Calculated properties

The model's only Ta atom bonded to six N and two Ta in the electrode in a stack of TaN(001)–amorphous HfO2–TaN(001) junction with O added at an areal density of 4.8 nm⁻² was studied in PBEsol on r²SCAN geometries (remark: atoms' shifts narrowly missed their lab check; one small model of the interface; the stack has a lower, rebuilt form), where its initial-state Ta 4f CLS vs. the electrode-interior average equals -0.10 eV.